Calculated properties

Q: What does r²SCAN give for MgTiRuRh (F-43m)?
A: The Ti 3d partial density of states at the Fermi level per eV per Ti atom is 0.79, the Ru 4d partial density of states at the Fermi level per eV per Ru atom is 0.57 and the Rh 4d partial density of states at the Fermi level per eV per Rh atom is 0.35.

Task: estimate the r²SCAN result for Sr2MgZn7 (P-4m2).
Answer: Sr 4d partial density of states at the Fermi level per eV per Sr atom 0.96 and Zn 3d partial density of states at the Fermi level per eV per Zn atom 0.007

Task: estimate the r²SCAN result for LaYMg2Ag4 (R-3m).
Answer: La 5d partial density of states at the Fermi level per eV per La atom 1.77, La 4f partial density of states at the Fermi level per eV per La atom 0.12, Y 4d partial density of states at the Fermi level per eV per Y atom 1.61 and Ag 4d partial density of states at the Fermi level per eV per Ag atom 0.056

Task: estimate the r²SCAN result for Mn3CAs (Cmcm, #63).
Answer: Mn 3d partial density of states at the Fermi level per eV per Mn atom 0.43, C 2p partial density of states at the Fermi level per eV per C atom 0.17, As 4s partial density of states at the Fermi level per eV per As atom 0.017 and As 4p partial density of states at the Fermi level per eV per As atom 0.19